First-principles data

monoclinic calcium peroxide (CaO2) (C2/c, monoclinic) / r2SCAN+rVV10 (remark: doubtful: it includes the strain energy of another functional's geometry) / energy relative to the Immm phase: -25.17 meV per atom
monoclinic lanthanum oxide (LaO2) (C2/m, monoclinic) / r2SCAN meta-GGA / energy relative to the Immm phase: -79.51 meV per atom
Ti3Ru (P4/mmm) / MACE-MPA-0 (machine-learned potential) / energy relative to the Immm phase: 44.62 meV per atom